formula & space group & case & functional & remark & result \\
\hline
dissociation of adsorbed SiH$_{2}$I$_{2}$ into adsorbed SiHI$_{2}$ and H on O-covered, Si-terminated tetragonal MoSi$_{2}$(112) (12.1 O nm⁻²) & - & periodic surface cell of 1.24 square nanometres & RPBE//rev-vdW-DF2 & the layer has a lower arrangement that the search missed; the surface itself rearranges; may include a further rebuilding of the surface; it binds differently on the clean surface & difference in gas-referenced transition-state energy between the covered and clean surfaces (covered − clean) 1.18 eV \\
the gas-phase reaction WCl5 + cyclo[OSiH2OSiH2OSiH2] → W(OSiH2OSiH2OSiH2Cl)Cl4 & - & second reactant: a molecular model of a siloxane ring of three Si; surface modeled: silica & ωB97X-D3(BJ) & the new group bends back onto the metal, which a surface may not allow; the bond is only partly broken in the product & tungsten–chlorine distance across the broken bond in the product 2.69 Å; Mayer bond order between the formerly bonded W and Cl atoms in the product 0.32; new W–O bond length in the product 1.83 Å; Mayer bond order of the product's new tungsten–oxygen bond 1.19; new Si–Cl bond length in the product 2.11 Å; Mayer bond order of the product's new silicon–chlorine bond 0.94 \\
alpha-quartz SiO$_{2}$ & - & point defect F$_{i}$, global-minimum configuration found for each charge state & DFT-HSE06 & not checked against measurements & (0/-) thermodynamic transition level above the valence band edge 2.06 eV; linear pressure coefficient of ε(0/-1) − E$_{VBM}$ 15 meV/GPa; shift per unit pressure of the (0/-1) trap depth measured from the conduction band edge, E$_{C}$ − E$_{T}$ 90 meV/GPa \\
gas-phase protolysis Rh(Me-amd)(CO)2 + HCOOH → Rh(HCOO)(CO)2 + HMe-amd & - & HMe-amd: N,N'-dimethylacetamidine, Me-amd: N,N'-dimethylacetamidinate & ωB97M-V//ωB97X-D3(BJ) & this method missed its lab check on activation energies; the saddle lies below the separated products & singlet TS enthalpy relative to isolated reactants (T = 298 K) -1.5 kJ mol⁻¹ \\
layered hexagonal Al$_{0.67}$Sc$_{0.33}$N alloyed with B (8.33% of the cation sublattice), flat layers imposed & - & in-plane lattice fixed to that of wurtzite (0001) at 0% biaxial strain, one Al$_{28}$Sc$_{16}$B$_{4}$N$_{48}$ special quasirandom structure & DFT-PBEsol & not checked against measurements & a-axis lattice constant 3.252 Å; unit-cell dimension along the c axis 4.560 Å \\
HfZrO4 & Pc & N on O's site next to a vacancy of O, an ordered alloy, in its lowest form at each charge & DFT-HSE06 & not checked against measurements & formation energy change ΔE$_{form}$ at the VBM for defect charge +1 and a -1.5% hydrostatic change in cell volume 28 meV; formation energy change ΔE$_{form}$ at the VBM for defect charge +1 and a +1.5% hydrostatic change in cell volume -28 meV; formation energy at -2% (001) biaxial strain relative to the unstrained crystal, charge state +1, Fermi level at the valence band maximum -74 meV; formation energy at +2% (001) biaxial strain relative to the unstrained crystal, charge state +1, Fermi level at the valence band maximum 53 meV; ΔE$_{f}$ (q = +1, E$_{F}$ = E$_{VBM}$) at -1% strain under uniaxial stress along [100] -11 meV; ΔE$_{f}$ (q = +1, E$_{F}$ = E$_{VBM}$) at +1% strain under uniaxial stress along [100] 10 meV \\
beta-Ga$_{2}$O$_{3}$ & - & O$_{i}$–O$_{i}$, charge +2, at a 3-fold site of O, C1 symmetry, atom: one of the defect's two O, with 2 O and 1 Ga as neighbours & DFT-r2SCAN & - & largest wavenumber from the one-atom partial Hessian (rest of the lattice frozen) 752 cm-1; second-highest vibrational wavenumber from the single-atom partial Hessian (all other atoms frozen) 572 cm-1; single-atom vibrational frequency in the softest direction with all other atoms frozen 345 cm-1 \\
a-InGaO (In:Ga = 1:1) & - & Ga atom (bonded to 4 O; 3.56 Å from the defect) at an O vacancy holding one H (charge -1; as H on metal; the missing O was bonded to 3 In and 1 Ga; nearest metals Ga at 1.7 Å, In at 1.8 Å, In at 2.5 Å, Ga at 3.6 Å and Ga at 3.7 Å) & HSE06 on r2SCAN geometries & such values missed their lab check; a learned potential made the glass; metals trap two of the electrons, and in HSE06 such forms are almost never as stable as charge +1 & quadrupole interaction constant C_Q of the ⁷¹Ga nucleus 10.8 MHz \\
amorphous InGaZnO$_{4}$ surface with an OH density of 6.9 nm⁻² & - & reaction O-W(NtBu)2(NMe2)* + H2O → O-W(NtBu)2(OH)* + HNMe2 (co-reactant's ligand exchange; following O-H* + W(NtBu)2(NMe2)2 → O-W(NtBu)2(NMe2)* + HNMe2; the grafted W is bonded to one O and one OH of the surface), 1.16 nm² simulation cell & rev-vdW-DF2//r2SCAN+rVV10 & r2SCAN+rVV10 missed its lab check on barriers; a higher saddle may lie on the way; one patch of a glass that a learned potential made & forward reaction barrier from the adsorbed state 1.18 eV; E$_{TS}$ relative to separated reactants 0.26 eV; reverse reaction barrier relative to the adsorbed product state 0.67 eV \\
m-ZrO$_{2}$ & - & point defect Li$_{Zr}$, net spin moment: 1 μB for charge -2, 0 μB for charge -3 & DFT-HSE06 & one charge is never the lowest (negative U); the host also self-traps holes; such energies were too low in their lab check & vertical optical transition energy for hole ionization at q = -2 2.84 eV \\
first transition state in the aqueous cleavage of the Ga-O bond of [Ga(OH)3-OSi(OH)3]⁻ (a cluster model of a silicate of Ga) by HF & - & 3 further explicit waters, etchant at 1 mol/L, a path on which the metal first binds the new group; at this point: Ga-F forms & B3LYP-D4/C-PCM & - & distance between the central Ga and the leaving O 1.841 Å; abs(ν$_{imag}$) 93 cm-1; forming Ga–F bond distance 2.735 Å; entering group–reaction centre–leaving group angle 86 degrees \\
reaction Cu(C2H5)* + H* → Cu* + C2H6* on Al-terminated θ-CuAl2(001) & - & - & r2SCAN+rVV10//rev-vdW-DF2 & the same calculation in rev-vdW-DF2 missed its lab check; a lower minimum lies just before the saddle & E$_{TS}$ − E$_{IS}$, with the reactants adsorbed separately as the initial state 0.53 eV \\
LiCaGe$_{2}$ & Pnma & after r2SCAN structural relaxation, unit cell with b < a < c & r2SCAN + SOC + Boltzmann transport with a constant mean free path & the same calculation in r2SCAN missed its lab check; so anisotropic that a polycrystal's value can lie far from the mean & Hall carrier density at 295 K from the absolute value of the average Hall coefficient 0.848 ×10²² cm⁻³; Hall mobility at 295 K normalized to a 1 nm mean free path 2.50 cm2/V·s \\
germanium–cesium neutral-atom pair in isolation & - & minimum-energy electronic state among those found & scalar-relativistic r2SCAN & - & excitation energy from the lowest to the next electron configuration found at 0.3 Å 0.33 eV; excitation energy from the lowest to the next electron configuration found at 0.35 Å 1 eV; excitation energy from the lowest to the next electron configuration found at 0.4 Å 0.42 eV; excitation energy from the lowest to the next electron configuration found at 0.45 Å 0.98 eV; excitation energy from the lowest to the next electron configuration found at 0.5 Å 0.06 eV; excitation energy from the lowest to the next electron configuration found at 0.6 Å 0.62 eV \\
anatase TiO2 with 1 Ca for Ti and 1 O vacancy in 8 formula units & - & lowest arrangement found, stress-free, space group Cm & r2SCAN+rVV10 & not checked against measurements; the anatase cell is probably only metastable & Ca-site ECoN 5.2; maximum displacement of calcium atoms from their ideal sites 0.08 Å; maximum displacement of oxygen atoms from their ideal sites 0.69 Å \\
single Pt atom on S-deficient freestanding monolayer 1T-SnS$_{2}$, with a closest pair of S atoms removed from the top and bottom surfaces & - & - & r2SCAN+rVV10 & not checked against measurements & permeation barrier across the sheet, referenced to the landing site 1.88 eV \\